First-principles data

Calculations on strontium niobium oxide (SrNb4O6) (P4/mmm) (at 600 K) with r²SCAN (remark: metallic, and in good metals electrons carry most of the heat; by r2SCAN, their part is 19 W/(m K) at 300 K; the lattice part leaves out scattering by electrons, so may be too high) yield a lattice thermal conductivity κL of 2.8 W m⁻¹ K⁻¹, a lattice contribution to thermal conductivity in the isotopically pure limit of 2.9 W m⁻¹ K⁻¹, a lattice thermal conductivity at a crystallite size of 100 nm of 2.7 W m⁻¹ K⁻¹, a phonon thermal diffusivity of 0.94 mm²/s, a ρc_v of 3.04 MJ/(m³ K) and a specific-heat-weighted anharmonic phonon linewidth in percent of frequency of 6.2. With r2SCAN+rVV10, we obtain for magnesium gallium telluride (MgGa2Te4) (R-3m) (at 300 K) a phononic part of the thermal conductivity for heat flow along the crystallographic a axis of 6.3 W m⁻¹ K⁻¹, a lattice thermal conductivity along [010] of 6.3 W m⁻¹ K⁻¹ and a c-axis lattice thermal conductivity of 1.5 W m⁻¹ K⁻¹. With r2SCAN+rVV10, we obtain for Ba2YS3 (C2/m) (at 300 K) (remark: metallic, and in good metals electrons carry most of the heat; the lattice part leaves out scattering by electrons, so may be too high) a lattice thermal conductivity κL of 6.1 W m⁻¹ K⁻¹, a lattice contribution to thermal conductivity in the isotopically pure limit of 6.2 W m⁻¹ K⁻¹, a lattice thermal conductivity at a crystallite size of 100 nm of 3.4 W m⁻¹ K⁻¹, a phonon thermal diffusivity of 4.3 mm²/s, a ρc_v of 1.41 MJ/(m³ K) and a specific-heat-weighted anharmonic phonon linewidth in percent of frequency of 0.99. Calculations on Ba3LaInS6 (R-3c) (at 300 K) with r2SCAN+rVV10 yield a lattice thermal conductivity κL of 1.9 W m⁻¹ K⁻¹, a lattice contribution to thermal conductivity in the isotopically pure limit of 1.9 W m⁻¹ K⁻¹, a lattice thermal conductivity at a crystallite size of 100 nm of 1.3 W m⁻¹ K⁻¹, a phonon thermal diffusivity of 1.3 mm²/s, a ρc_v of 1.43 MJ/(m³ K) and a specific-heat-weighted anharmonic phonon linewidth in percent of frequency of 2.9. With r²SCAN, we obtain for B-niobium(V) oxide (at 300 K) a phononic part of the thermal conductivity for heat flow along the crystallographic a axis of 6.7 W m⁻¹ K⁻¹, a lattice thermal conductivity along [010] of 7.3 W m⁻¹ K⁻¹ and a c-axis lattice thermal conductivity of 7.7 W m⁻¹ K⁻¹. In experiments on Nb2O5 (amorphous), the thermal conductivity is 1.1 W/(m K) (film, 298 K, after heating to 500 C, picosecond thermoreflectance). With r²SCAN, we obtain for La6CrGe2S14 (P1) (at 600 K) a lattice thermal conductivity κL of 0.82 W m⁻¹ K⁻¹, a lattice contribution to thermal conductivity in the isotopically pure limit of 0.82 W m⁻¹ K⁻¹, a lattice thermal conductivity at a crystallite size of 100 nm of 0.69 W m⁻¹ K⁻¹, a phonon thermal diffusivity of 0.48 mm²/s, a ρc_v of 1.71 MJ/(m³ K) and a specific-heat-weighted anharmonic phonon linewidth in percent of frequency of 7.1. Calculations on ZnIn2Te2Se2 (C2) (at 300 K) with r2SCAN+rVV10 yield a lattice thermal conductivity κL of 4.2 W m⁻¹ K⁻¹, a lattice contribution to thermal conductivity in the isotopically pure limit of 4.2 W m⁻¹ K⁻¹, a lattice thermal conductivity at a crystallite size of 100 nm of 2.4 W m⁻¹ K⁻¹, a phonon thermal diffusivity of 3.2 mm²/s, a ρc_v of 1.32 MJ/(m³ K) and a specific-heat-weighted anharmonic phonon linewidth in percent of frequency of 1.0. Calculations on MgSnAs2O8 (C2/m) (at 300 K) with r²SCAN yield a phononic part of the thermal conductivity for heat flow along the crystallographic a axis of 8.3 W m⁻¹ K⁻¹, a lattice thermal conductivity along [010] of 12 W m⁻¹ K⁻¹ and a c-axis lattice thermal conductivity of 6.6 W m⁻¹ K⁻¹. Calculations on sodium lanthanum iridium oxide (NaLa2IrO6) (P21/c) (at 300 K) with r²SCAN yield a lattice thermal conductivity κL of 3.1 W m⁻¹ K⁻¹, a lattice contribution to thermal conductivity in the isotopically pure limit of 3.1 W m⁻¹ K⁻¹, a lattice thermal conductivity at a crystallite size of 100 nm of 2.2 W m⁻¹ K⁻¹, a phonon thermal diffusivity of 1.2 mm²/s, a ρc_v of 2.53 MJ/(m³ K) and a specific-heat-weighted anharmonic phonon linewidth in percent of frequency of 2.7. With r2SCAN+rVV10, we obtain for barium calcium aluminum arsenide (Ba2CaAl2As4) (C2/m) (at 600 K) a phononic part of the thermal conductivity for heat flow along the crystallographic a axis of 1.1 W m⁻¹ K⁻¹, a lattice thermal conductivity along [010] of 2.1 W m⁻¹ K⁻¹ and a c-axis lattice thermal conductivity of 0.99 W m⁻¹ K⁻¹. Calculations on Ni2VO3(PO4) (Cm) (at 300 K) with r2SCAN+U yield a phononic part of the thermal conductivity for heat flow along the crystallographic a axis of 3.3 W m⁻¹ K⁻¹, a lattice thermal conductivity along [010] of 3.5 W m⁻¹ K⁻¹ and a c-axis lattice thermal conductivity of 3.8 W m⁻¹ K⁻¹. Calculations on SrMnAsF (P4/nmm) (at 300 K) with r²SCAN yield a phononic part of the thermal conductivity for heat flow along the crystallographic a axis of 8.1 W m⁻¹ K⁻¹, a lattice thermal conductivity along [010] of 8.1 W m⁻¹ K⁻¹ and a c-axis lattice thermal conductivity of 4.4 W m⁻¹ K⁻¹. With r2SCAN+U, we obtain for yttrium cobalt oxide (YCo3O6) (C2/m) (at 600 K) a phononic part of the thermal conductivity for heat flow along the crystallographic a axis of 21 W m⁻¹ K⁻¹, a lattice thermal conductivity along [010] of 16 W m⁻¹ K⁻¹ and a c-axis lattice thermal conductivity of 8.1 W m⁻¹ K⁻¹. With r2SCAN+rVV10, we obtain for barium calcium cadmium antimonide (BaCaCdSb2) (Cmc21) (at 300 K) a lattice thermal conductivity κL of 1.7 W m⁻¹ K⁻¹, a lattice contribution to thermal conductivity in the isotopically pure limit of 1.7 W m⁻¹ K⁻¹, a lattice thermal conductivity at a crystallite size of 100 nm of 1.2 W m⁻¹ K⁻¹, a phonon thermal diffusivity of 1.4 mm²/s, a ρc_v of 1.23 MJ/(m³ K) and a specific-heat-weighted anharmonic phonon linewidth in percent of frequency of 1.6. With r²SCAN, we obtain for AlGeP (P3m1) (at 300 K) a lattice thermal conductivity κL of 47 W m⁻¹ K⁻¹, a lattice contribution to thermal conductivity in the isotopically pure limit of 51 W m⁻¹ K⁻¹, a lattice thermal conductivity at a crystallite size of 100 nm of 18 W m⁻¹ K⁻¹, a phonon thermal diffusivity of 28 mm²/s, a ρc_v of 1.66 MJ/(m³ K) and a specific-heat-weighted anharmonic phonon linewidth in percent of frequency of 0.34. With r2SCAN+rVV10, we obtain for Ca3AsP (P21/c) (at 600 K) a lattice thermal conductivity κL of 1.3 W m⁻¹ K⁻¹, a lattice contribution to thermal conductivity in the isotopically pure limit of 1.3 W m⁻¹ K⁻¹, a lattice thermal conductivity at a crystallite size of 100 nm of 1.2 W m⁻¹ K⁻¹, a phonon thermal diffusivity of 0.84 mm²/s, a ρc_v of 1.55 MJ/(m³ K) and a specific-heat-weighted anharmonic phonon linewidth in percent of frequency of 3.7. With r2SCAN+U, we obtain for manganese orthostannate (Imma) (at 600 K) a lattice thermal conductivity κL of 6.3 W m⁻¹ K⁻¹, a lattice contribution to thermal conductivity in the isotopically pure limit of 6.3 W m⁻¹ K⁻¹, a lattice thermal conductivity at a crystallite size of 100 nm of 4.1 W m⁻¹ K⁻¹, a phonon thermal diffusivity of 2.0 mm²/s, a ρc_v of 3.09 MJ/(m³ K) and a specific-heat-weighted anharmonic phonon linewidth in percent of frequency of 3.9. With r²SCAN, we obtain for Ca3MoN4 (Pmn21) (at 300 K) a lattice thermal conductivity κL of 10 W m⁻¹ K⁻¹, a lattice contribution to thermal conductivity in the isotopically pure limit of 10 W m⁻¹ K⁻¹, a lattice thermal conductivity at a crystallite size of 100 nm of 6.3 W m⁻¹ K⁻¹, a phonon thermal diffusivity of 5.2 mm²/s, a ρc_v of 1.94 MJ/(m³ K) and a specific-heat-weighted anharmonic phonon linewidth in percent of frequency of 1.6. Calculations on AuAsO4 (C2/c) (at 600 K) with r²SCAN yield a phononic part of the thermal conductivity for heat flow along the crystallographic a axis of 5.0 W m⁻¹ K⁻¹, a lattice thermal conductivity along [010] of 1.8 W m⁻¹ K⁻¹ and a c-axis lattice thermal conductivity of 4.7 W m⁻¹ K⁻¹. With r2SCAN+rVV10, we obtain for hafnium tritelluride (P21/m) (at 600 K) (remark: metallic, and in good metals electrons carry most of the heat; by r2SCAN, their part is 6.1 W/(m K) at 300 K; the lattice part leaves out scattering by electrons, so may be too high) a lattice thermal conductivity κL of 1.8 W m⁻¹ K⁻¹, a lattice contribution to thermal conductivity in the isotopically pure limit of 1.8 W m⁻¹ K⁻¹, a lattice thermal conductivity at a crystallite size of 100 nm of 1.5 W m⁻¹ K⁻¹, a phonon thermal diffusivity of 1.3 mm²/s, a ρc_v of 1.41 MJ/(m³ K) and a specific-heat-weighted anharmonic phonon linewidth in percent of frequency of 3.3. With r2SCAN+rVV10, we obtain for potassium barium uranium sulfide (K3Ba2US6) (C2/m) (at 600 K) a lattice thermal conductivity κL of 0.85 W m⁻¹ K⁻¹, a lattice contribution to thermal conductivity in the isotopically pure limit of 0.85 W m⁻¹ K⁻¹, a lattice thermal conductivity at a crystallite size of 100 nm of 0.70 W m⁻¹ K⁻¹, a phonon thermal diffusivity of 0.62 mm²/s, a ρc_v of 1.37 MJ/(m³ K) and a specific-heat-weighted anharmonic phonon linewidth in percent of frequency of 7.6. Calculations on calcium aluminum arsenide (Ca3Al2As4) (C2/c) (at 300 K) with r²SCAN yield a lattice thermal conductivity κL of 2.1 W m⁻¹ K⁻¹, a lattice contribution to thermal conductivity in the isotopically pure limit of 2.1 W m⁻¹ K⁻¹, a lattice thermal conductivity at a crystallite size of 100 nm of 1.6 W m⁻¹ K⁻¹, a phonon thermal diffusivity of 1.3 mm²/s, a ρc_v of 1.59 MJ/(m³ K) and a specific-heat-weighted anharmonic phonon linewidth in percent of frequency of 1.8. With r²SCAN, we obtain for magnesium chromium selenide (MgCrSe2) (P4/mmm) (at 300 K) (remark: metallic, and in good metals electrons carry most of the heat; the lattice part leaves out scattering by electrons, so may be too high) a phononic part of the thermal conductivity for heat flow along the crystallographic a axis of 7.4 W m⁻¹ K⁻¹, a lattice thermal conductivity along [010] of 7.4 W m⁻¹ K⁻¹ and a c-axis lattice thermal conductivity of 6.6 W m⁻¹ K⁻¹. With r²SCAN, we obtain for lanthanum copper oxide (La2Cu2O5) (C2/m) (at 300 K) a phononic part of the thermal conductivity for heat flow along the crystallographic a axis of 5.2 W m⁻¹ K⁻¹, a lattice thermal conductivity along [010] of 6.3 W m⁻¹ K⁻¹ and a c-axis lattice thermal conductivity of 4.8 W m⁻¹ K⁻¹.